{"formula": "InMe3 adsorbed on bare cubic TaN(100), distorted", "case": "molecularly adsorbed at 0.65 per nm²", "xc": "r2SCAN+rVV10", "remark": "the thin slab distorts; the surface is metastable, as it has a lower form; at best metastable, as a reacted form is lower in r2SCAN+rVV10", "shortest bond from adsorbate C to surface Ta [Å]": 2.67, "shortest bond from adsorbate In to surface N [Å]": 2.27, "shortest bond from adsorbate H to surface Ta [Å]": 2.27, "largest change in In-C bond length on adsorption [Å]": 0.063}